amorphous HfO2 with 6.7 OH per nm², reaction O-H* + Hf(NMe2)4 → O-Hf(NMe2)3* + HNMe2 (Hf(NMe2)4 = tetrakis(dimethylamido)hafnium) at a full inhibitor layer of trichloro(propyl)silane (bound by Si(nPr)Cl3 + H* → SiC3H7Cl2* + HCl; 2.5 per nm²), less one molecule per cell,, 1.19 nm² cell; ωB97M-V//r2SCAN+rVV10 (remark: not checked against measurements; a surface atom is drawn up, over an unknown barrier; one patch of a glass that a learned potential made); reaction energy from the separated reactants to the adsorbed products -1.37 eV; reaction energy to the fully separated products, referenced to the separated reactants -0.47 eV
InGaZnO4 (amorphous), Zn atom (bonded to 4 O; 3.67 Å from the defect) at interstitial H (charge -1; as H on metal; nearest metals Ga at 1.7 Å, Zn at 1.7 Å, Ga at 3.0 Å, In at 3.3 Å and Ga at 3.4 Å); DFT-r2SCAN (remark: not checked against measurements; a learned potential made the glass; the structure isn't a minimum in HSE06; usually not the lowest form at this charge; without the cell's charged background, about 0.2 eV higher per unit of positive charge; with the core hole its sign may differ); initial-state Zn 1s core-level binding energy shift relative to the Zn average in the defect-free film -0.01 eV; Zn 1s binding energy shift in the initial-state approximation, relative to the same atom without the defect -0.28 eV
Mo(CO)6 adsorbed on Mo(110) precovered with 4.6 NH per nm², 1.75 nm² cell; RPBE//rev-vdW-DF2 (remark: the same calculation in rev-vdW-DF2 missed its lab check on clean surfaces); adsorption energy E_ads (negative = bound) -1.77 eV; shift in adsorption energy vs. the clean surface (positive if weaker) 0.29 eV
gas-phase reaction POCl3 → PCl3 + O; CCSD(T)//PBE0-D3(BJ) (remark: not checked against measurements); bond-breaking enthalpy at 298 K 507.2 kJ/mol